(100)-oriented Ag3Sn surface (Imm2), 7.8 Å slab by HSE06 (remark: doubtful: it includes the strain energy of another functional's geometry) → surface energy 0.68 J m⁻²
(010)-oriented SrPt2As2 surface (P2_1/c), 6.7 Å slab by PET-OMAD-S (machine-learned potential) → surface energy 0.70 J m⁻²
(010)-oriented MgZnSe2 surface (Pna2_1), 8.2 Å slab by PET-OMat-S (machine-learned potential) → surface energy 0.32 J m⁻²
(010)-oriented Be2ZnSe3 surface (Cc), 11.3 Å slab by optB86b-vdW (remark: doubtful: it includes the strain energy of another functional's geometry) → surface energy 0.63 J m⁻²